First-principles data

1. dimerized Si(100) (2×1) with a monolayer of H, one on each dimer atom, surface Si atom (bonded to H and 3 Si, and to B of the adsorbate; 0.1 Å below the adsorbate-free surface's top heavy atom) beside intact adsorbed BH3, coverage 0.85 per nm²: r2SCAN on r2SCAN+rVV10 geometries Bader charge of Si (ground state) 0.59 e, Bader charge of Si (with the core hole, counting its charge) -0.69 e
2. amorphous SiO2 with 4.1 Si-CH3 groups/nm², surface Si atom (bonded to 2 O and C, and to C of the adsorbate; 1.8 Å below the adsorbate-free surface's top heavy atom) beside reacted GaMe3 (split into C2H6Ga (on O) and CH3 (on Si)), coverage 0.69 per nm²: r2SCAN on r2SCAN+rVV10 geometries (remark: one small patch, and a learned potential made the glass; other products may be lower) Bader charge of Si (ground state) 3.02 e, Bader charge of Si (with the core hole, counting its charge) 2.61 e
3. beta-Si3N4 [P63/m], P on Si's site next to a vacancy of N, charge +2, on the N site with 3 Si at 1.73 to 1.74 Å: DFT-r2SCAN (remark: the vacancy's electrons may be shared out unevenly) Bader charge of Si (mean over 2 atoms 3.2 Å from the defect's centre) 3.07 e, Bader charge of N (one atom 3.4 Å from the defect's centre) -2.31 e, Bader charge of Si (one atom 3.5 Å from the defect's centre) 3.09 e, Bader charge of N (one atom 3.5 Å from the defect's centre) -2.29 e, Bader charge of N (one atom 3.6 Å from the defect's centre) -2.31 e, Bader charge of Si (one atom 3.7 Å from the defect's centre) 3.08 e